Co$_{3}$Cu$_{3}$Sn$_{2}$ (Pmm2, no. 25), -2.4% uniaxial strain along [100] by PBE → calculated energy band gap 0.00 eV
CdZnS2 (P3m1) by GW (G₀W₀@PBE) → calculated energy band gap 2.11 eV
WMoO6 (P21/m), P21/m order with 0% unlike pairs by HSE06 → calculated energy band gap 2.27 eV
Zn2SnGeN4 (Pc), -1% uniaxial strain along [100] by PBEsol → calculated energy band gap 0.83 eV
orthorhombic SiS$_{2}$ by GW (G₀W₀@PBE) → calculated energy band gap 4.36 eV
Ta$_{2}$NbC$_{3}$ (Ima2, no. 46) by LDA → calculated energy band gap 0.00 eV
CsRbZrF$_{6}$ (P$\bar{3}$m1, no. 164), +1.5% uniaxial strain along [1-100] by HSE06@PBE → calculated energy band gap 9.50 eV
K2NiF4-type Sr$_{2}$ZrO$_{4}$, at 4 GPa by HSE06@PBE → calculated energy band gap 5.16 eV
TiAl3 (Cmmm) by optB88-vdW → calculated energy band gap 0.00 eV [measured: TiAl3 (phase not stated): band gap = 0 eV (metallic, no gap)]
In2GaAlO6 (P-6m2), -0.75% biaxial strain in the (0001) plane by HSE06@PBE → calculated energy band gap 3.57 eV
Sn3Bi2 (Pn-3m), at 1 GPa by LDA → calculated energy band gap 0.00 eV
PtSb (F$\bar{4}$3m, no. 216) by PBEsol → calculated energy band gap 0.00 eV [measured: PtSb (B8_1, P63/mmc): band gap = 0 eV (a metal, no gap)]